stannite Cu2ZnGeS4 (space group I-42m) (+0.8% uniaxial strain along [001]) was studied in HISS, where its volume equals 18.7 Å³/atom.
Ca1 La2 Mg3 (space group P4/mmm) was studied in MACE-MPA-0 (machine-learned potential), where its volume equals 31.3 Å³/atom.
Within BEEF-vdW, Ge1 Pt1 Zn2 (space group P6$_{3}$/mmc) is found to have a volume of 16.8 Å³/atom.
Within hybrid DFT (HSE06), Pd2Si3 (space group P63/mmc) is found to have a volume of 15.6 Å³/atom.